Computed values

[r2SCAN+rVV10] ordered WS0.75Se0.5Te0.75 (Pm, no. 6), -1.5% biaxial strain in the (001) plane: distance from Se to its farthest first-shell neighbor = 2.566 Å, ε_⊥ (normal to the (001) plane) = 1.175 %
[PBE] ordered SnS0.8Se0.2 (Immm, no. 71), +1% biaxial strain in the (001) plane: distance from Se to its farthest first-shell neighbor = 3.012 Å, ε_⊥ (normal to the (001) plane) = -0.713 %